Within GGA-PBEsol, Ni2 Rh7 (No. 162) is found to have a bulk modulus of 277 GPa. Within DFT-LDA, NiCo6Ag (P4/mmm) is found to have a magnetic moment of 1.26 μB per atom.